Calculated properties

At the evGW0 from r²SCAN level, HgZn2Te3 (Cc) shows an E_g^dir (evGW₀) of 1.66 eV.
According to evGW0 from r²SCAN, spinel Y2CdSe4 (Fd-3m) has an E_g^dir (evGW₀) of 2.15 eV.
At the evGW0 from r²SCAN level, Sn3S4 (C2/m, no. 12) shows an E_g^dir (evGW₀) of 0.86 eV.
According to evGW0 from r²SCAN, Cs4AuCl3 (P4/mmm) has an E_g^dir (evGW₀) of 5.00 eV.